Computed values

[DFT (r2SCAN)] CSi (F-43m), sodium interstitial at the C-core 30-degree Shockley partial, Burgers vector 1/6⟨112⟩, line along ⟨110⟩, glide plane (111), core structure: glide set, with its core atoms paired along the line, one defect per 12.3 Å of line: nearest-neighbour distance of Na in the bulk, charge state +1 = 1.99 angstrom, net charge on the sodium atom from Löwdin population analysis, for the bulk defect with total charge +1 = 0.80 e